When the initial uptake of WCl5 after the inhibitor acetic acid (100 Pa; a layer with a one-molecule gap in each cell wherever it stays) on bare W(110) versus amorphous Si3N4 with 4.3 NH2 and 4.3 NH per nm² (precursor at 10 Pa) is calculated with transition-state theory on rev-vdW-DF2//r2SCAN+rVV10 (no better than guessing on published processes) (remark: this method missed its lab check on sticking probabilities; first steps on ideal surfaces, not a film's selectivity; one patch of a glass that a learned potential made; the limits are for a further step that takes 1 s or no time; the slab has a lower form; this approach missed its lab check on selectivity; uptake on Si3N4 is rough; uptake on W(110) is rough), the lower limit of the common logarithm of the W(110)-to-Si3N4 uptake-rate ratio at 250 °C is -7.8, the lower limit of the common logarithm of the W(110)-to-Si3N4 uptake-rate ratio at 400 °C is -6.0, the upper limit of log10(R_W(110)/R_Si3N4) for uptake at 250 °C is -5.5 and the upper limit of log10(R_W(110)/R_Si3N4) for uptake at 400 °C is -4.2.